We ran GGA-PBEsol on Y4Ag4TeSe7 (space group P3m1, trigonal) (remark: doubtful: the cell and its end members may not have kept one structure) and found that its formation energy referenced to the P-3m1 phases of YAgSe2 and YAgTe2 is 6.489 meV per atom.